Computed values

germanium disulphide (GeS2), sheet, uniaxial strain εyy = -1.5%, y in-plane and ⊥ shortest lattice vector by HSE06@PBE → calculated minimum direct band gap 2.838 eV
PdTaGe (space group P-62m) by r2SCAN → electronic DOS in a window of about ±0.2 eV centered on the Fermi energy 0.790 states/eV per atom
YBiV2O8 (space group I-4m2), +3% biaxial strain in the (110) plane by CHGNet 0.3.0 (machine-learned potential) → E(ε) − E(0) 8.794 meV atom⁻¹, mean in-plane stress σ∥ (positive = tensile) 3.275 GPa
cadmium diiodide (CdI2), sheet, -0.8% equibiaxial in-plane strain by HSE06 → ionisation energy 6.88 eV